Computed values

At the DFT (r2SCAN) level, Li2SrGeO4 (lithium strontium germanate) [Pmn21] shows a density of 4.07 g/cm³ and a cohesive energy of 4.94 eV/atom.